Simulation summary

* Sr3Al2As3P (C2, monoclinic): r²SCAN direction-averaged optical dielectric constant 7.797, orientationally averaged refractive index in the long-wavelength limit 2.792